At the DFT-PBEsol level, Ni3Sn-type Pt3U shows a f → unoccupied band transition energy within Hubbard-I of 2.8 eV. At the DFT-PBEsol level, orthorhombic TiTm2O5 (Pnma) shows a f → unoccupied band transition energy within Hubbard-I of 6.4 eV. At the DFT-PBEsol level, TlTmTe2 (R-3m) shows a f → unoccupied band transition energy within Hubbard-I of 6.1 eV. According to DFT-PBEsol, tetragonal SnYb (P4/mmm) has a f → unoccupied band transition energy within Hubbard-I of 0.4 eV. According to DFT-PBEsol, KEuAsSe3 (P21/c) has a f → unoccupied band transition energy within Hubbard-I of 1.8 eV. According to DFT-PBEsol, tetragonal Pd2EuSi2 (I4/mmm) has a f → unoccupied band transition energy within Hubbard-I of 6.6 eV. According to DFT-PBEsol, monoclinic PrCs3O3 (C2/m) has a f → unoccupied band transition energy within Hubbard-I of 3.7 eV. According to DFT-PBEsol, tetragonal GaNpGe2 (P4/mmm) has a f → unoccupied band transition energy within Hubbard-I of 0.7 eV. According to DFT-PBEsol, orthorhombic TbSeBr (Pmmn) has a f → unoccupied band transition energy within Hubbard-I of 3.8 eV.